Computed values

Q: What does r2SCAN+rVV10 give for initially bare Ag(111), after adsorbing 3.5 Cl per nm² (0.86 nm² cell)?
A: The total number of ruptured back bonds in the cell is 0.0.

Q: What does r2SCAN+rVV10 give for initially bare RuAl(110), after adsorbing 1.0 N per nm² (1.00 nm² cell) (remark: r2SCAN+rVV10's magnetism here may be an artefact)?
A: The total number of ruptured back bonds in the cell is 0.0.